{"compound": "Fe2CoMn3", "space_group": "P2/m", "system": "in the unit cell of Fe2CoPt3", "method": "DFT (r2SCAN)", "mean distance to the nearest neighbour [Å]": 2.601, "mean distance from the Mn site to its 12 nearest neighbours [Å]": 2.691}
{"compound": "Nb3Ru5Ir4", "space_group": "Pmmm", "system": "in the unit cell of Nb3Ru5Co4", "method": "DFT (PBEsol)", "bulk modulus [GPa]": 481}
{"compound": "Ta6FeP2", "space_group": "P-62m", "system": "under +1.12% shear between [1-100] and [11-20]", "method": "TM", "density of states within about 0.2 eV of the Fermi level [states/eV per atom]": 0.700}
{"compound": "Ag2GeO3", "space_group": "Cc", "method": "SevenNet-l3i5 (machine-learned potential)", "formation energy [eV/atom]": -0.8}
{"compound": "Al", "system": "at a pressure of 5 GPa", "method": "GW (G0W0 from PBEsol)", "density of states within about 0.2 eV of the Fermi level [states/eV per atom]": 0.369, "mean Fermi velocity [10⁵ m/s]": 14.57}
{"compound": "Nb4Se3S5", "space_group": "Cm", "system": "Cm order with 58% unlike pairs", "method": "rVV10", "formation energy [eV/atom]": -1.0}
{"compound": "CrPd5Te", "space_group": "P4/mmm", "system": "at a pressure of 16 GPa", "method": "hybrid DFT (HSE06)", "calculated band gap [eV]": 0.0}
{"compound": "ordered Zr0.5Ti0.5Se2", "space_group": "P2/m", "method": "r2SCAN+rVV10+SOC", "density of states within about 0.2 eV of the Fermi level [states/eV per atom]": 0.111}